Compound & Symmetry & Method & Remark & Mixing energy relative to Zn$_2$PBr and Zn$_2$PCl in the P3m1 structure [meV per atom] \\
\hline
Zn$_6$P$_3$Br$_2$Cl & P31m & HSE06 & doubtful: it includes the strain energy of another functional's geometry & -0.768 \\